Computed values

When the (C$_\text{O}$ + C$_\text{O}$) complex in α-Al$_{2}$O$_{3}$ (charge -1, spin 1/2, about C1 symmetry, nucleus: Al with 5 O at 1.87 to 2.05 Å and 1 C at 1.92 Å, 2.76 Å from the atom with the most spin) is calculated with r²SCAN on HSE06 geometries, the e²qQ/h of ²⁷Al is -9.80 MHz and the net spin within the atom's Voronoi cell is 0.048 electrons.

When C on N's site next to O on N's site in wurtzite AlN (space group P63mc) (charge -1, spin 1/2, about Cs symmetry, nucleus: Al with 4 N at 1.87 to 1.90 Å, 3.13 Å from the atom with the most spin, mean of 2 alike) is calculated with HSE06 hybrid DFT (remark: this charge is never the stable one), the e²qQ/h of ²⁷Al is 1.93 MHz, the η$_{EFG}$ is 0.28, the net spin within the atom's Voronoi cell is 0.010 electrons, the s contribution to the site's PAW-sphere spin magnetisation is 0.003 electrons, the net p-electron spin within the atom's projector augmented-wave sphere is 0.003 electrons and the d contribution to the site's PAW-sphere spin magnetisation is 0.001 electrons.